formula, symmetry, system, theory, result
NiCu2Zn3, P4/mmm, -, PET-OMat-S (machine-learned potential), compression modulus 121 GPa
SrPdAuSi2, I-4m2, "(100) surface, 8.7 Å film", DFT-r2SCAN, average DOS within approximately ±0.2 eV of the Fermi level 0.542 states/eV per atom
Ba2AlNbO6, P4/mmm, "neutral point defect V_{Ba}, 30-atom simulation cell", TASK, total spin magnetic moment of the cell 1.999 μB; maximum local spin moment 0.345 μB
Ca4Al2N, -, "thin film exposing the (110) face, ca. 8 Å thick, in the ordered crystal's own setting, outermost Ca sites occupied by Sr", DFT-r2SCAN, average DOS within approximately ±0.2 eV of the Fermi level 0.418 states/eV per atom
ordered ZnS0.25Te0.75, P3m1, "point defect Au_{Zn} (site 4 of 4), on 1 of 16 sublattice sites", DFT-HSE06, calculated ε(lowest unoccupied) − ε(highest occupied) 0.000 eV
Sc2Fe2CSn2, C2/m, "(010) surface plane, 6.7 Å thick", DFT-r2SCAN, electron work function 3.93 eV
CaH2, Fm-3m, -, r2SCAN+rVV10, median optical excitation energy 6.681 eV
Zr3CoGe2, Pnma, "(001) surface plane, 10.4 Å thick", DFT (LDA), calculated bandgap 0.00 eV
Sn2Ge3C, P3m1, -, DFT-r2SCAN, calculated bandgap 0.00 eV
ordered In0.75Ga0.25Se, Cm, -, rVV10, formation enthalpy -0.49 eV per atom
ordered In0.5Ga0.5Se0.875Te0.125, P1, "point defect Tl_{In} (site 1 of 4), on 1 of 8 sublattice sites", rev-vdW-DF2, calculated ε(lowest unoccupied) − ε(highest occupied) 0.029 eV
Rh4Ni3PtGe4, P-43m, -, optB86b-vdW, formation enthalpy -0.30 eV per atom
Mg5Ta3N8, R-3m, "neutral O interstitial, 32-atom cell", DFT (LDA), average DOS within approximately ±0.4 eV of the Fermi level 0.152 states/eV per atom
Rb2TeSe2, Cmc21, "(110) surface plane, 12.7 Å thick", MACE-MPA-0+D3(BJ) (machine-learned potential), surface energy γ 0.32 J/m2
stannite Cu2CdSnS4, -, "point defect Ag_{Cu}, on 1 of 8 sublattice sites", CAM-B3LYP, calculated ε(lowest unoccupied) − ε(highest occupied) 3.672 eV
CsLi2BaBr5, P4/mmm, "point defect La_{Ba}, on 1 of 4 sublattice sites", DFT-PBEsol, unit-cell parameter a 5.200 Å; unit-cell parameter c 9.973 Å; mean dopant-site bond length (CN = 8) 3.146 Å; change in average atomic volume -1.933 %
ordered Sn0.4Ge0.6Se0.2Te0.8, R3m, -, DFT-r2SCAN, conduction-band effective mass 0.25 mₑ
MgTe2, Pnnm, "(010) surface plane, 7.0 Å thick", DFT-HSE06, calculated bandgap 1.51 eV
Pt4Ni2GeSi2, Pm, "point defect Sb_{Si} (site 2 of 2), on 1 of 8 sublattice sites", DFT-r2SCAN, unit-cell parameter a 6.309 Å; unit cell dimension b 3.604 Å; unit-cell parameter c 6.421 Å; mean dopant-site bond length (CN = 9) 2.638 Å; change in average atomic volume 2.541 %
Hf2Pt2S3Se5, Cm, -, rVV10, formation enthalpy -0.83 eV per atom
CaMg5Sc4, P4/mmm, "neutral Mg vacancy (site 2 of 3), 40-atom cell", DFT-r2SCAN, "avg. 1NN radial relaxation around the defect (+ outward, − inward) -0.027 Å; maximum atomic displacement in the host lattice 0.092 Å"
NpAs2, P4/nmm, "(100) surface plane, 3.9 Å thick", PBEsol+SOC, net magnetization 0.90 μB per atom
EuH2, Pnma, "(001) surface plane, 6.9 Å thick", DFT-PBEsol, film thickness (nucleus to nucleus) 5.455 Å; minimum nearest-neighbour distance 2.269 Å
RbCoBiCl6, P312, "(11-20) surface plane, 6.7 Å thick", DFT-HSE06, electron affinity 3.51 eV